Calculated properties

| Formula | System | Method | Remark | Result |
|---|---|---|---|---|
| gaseous MoSCl4 | name: tetrachlorosulfidomolybdenum | ωB97M-V//ωB97X-D3(BJ) | - | ΔE_relax (cation, neutral geometry → rearranged cation geometry) -1.87 eV; ΔE for anion relaxation from the neutral equilibrium structure -0.25 eV |
| gaseous MoCp2(NH2)2 | name: diamidobis(cyclopentadienyl)molybdenum | ωB97M-V//ωB97X-D3(BJ) | - | ΔE_relax (cation, neutral geometry → rearranged cation geometry) -0.50 eV |
| gaseous IrMe(CO)3 | name: tricarbonyl(methyl)iridium | ωB97M-V//ωB97X-D3(BJ) | - | energy of the optimised cation relative to the vertically ionised molecule -0.20 eV; ΔE for anion relaxation from the neutral equilibrium structure -0.14 eV |
| gaseous Ni(CO)2(thf) | name: dicarbonyl(tetrahydrofuran)nickel | ωB97M-V//ωB97X-D3(BJ) | - | energy of the optimised cation relative to the vertically ionised molecule -0.69 eV |
| gaseous MnI(CO)4 | name: tetracarbonyliodomanganese | ωB97M-V//ωB97X-D3(BJ) | a ground state's spin is unsure | energy of the optimised cation relative to the vertically ionised molecule -1.12 eV |
| gaseous Cu(CO) | name: carbonylcopper | ωB97M-V//ωB97X-D3(BJ) | - | energy of the optimised cation relative to the vertically ionised molecule -0.29 eV |
| gaseous GaMe(NH3) | name: ammine(methyl)gallium | ωB97M-V//ωB97X-D3(BJ) | - | energy of the optimised cation relative to the vertically ionised molecule -0.40 eV |
| gaseous Rh(C2H4) | name: (ethylene)rhodium | ωB97M-V//ωB97X-D3(BJ) | - | energy of the optimised cation relative to the vertically ionised molecule -0.21 eV |
| gaseous Te(tBu) | name: (tert-butyl)tellurium | ωB97M-V//ωB97X-D3(BJ) | - | energy of the optimised cation relative to the vertically ionised molecule -0.04 eV; ΔE for anion relaxation from the neutral equilibrium structure -0.04 eV |
| gaseous RhClBr | name: bromochlororhodium | ωB97M-V//ωB97X-D3(BJ) | a ground state's spin is unsure | energy of the optimised cation relative to the vertically ionised molecule -0.18 eV |
| gaseous IrF3Cl | name: chlorotrifluoroiridium | ωB97M-V//ωB97X-D3(BJ) | a ground state's spin is unsure | energy of the optimised cation relative to the vertically ionised molecule -0.41 eV |
| gaseous Si(vinyl)Cl3 | name: trichloro(vinyl)silane | ωB97M-V//ωB97X-D3(BJ) | - | energy of the optimised cation relative to the vertically ionised molecule -0.61 eV |